At the HSE06 level, Cu6Sn4Si6P12S (I-43m) shows a computed band gap Eg of 1.2 eV.